1. NbSi2 in #180, vacancy-mediated migration of Mn, occupying the Nb lattice site, associated with a missing Nb atom: DFT-r2SCAN Bader charge on Mn in the most stable configuration 0.36 e, magnetic moment of Mn in the lowest-energy state 2.18 μB, ground-state relaxation volume -11.7 Å^3, nearest manganese-silicon separation in the lowest-energy state 2.53 Å, nearest manganese-niobium separation in the lowest-energy state 3.21 Å